Simulation summary

Formula & System & Method & Remark & ¹¹⁵In quadrupolar coupling constant C_Q [MHz] \\
\hline
amorphous InGaZnO4 of low density (5.53 g/cm³) & In atom (bonded to 5 O at 2.05 to 2.27 Å), defect-free, quenched sample 4 & HSE06 on r²SCAN geometries & such values missed their lab check, which had only other elements; a learned potential made the glass; the sign means little, as η is near 1 & 251 \\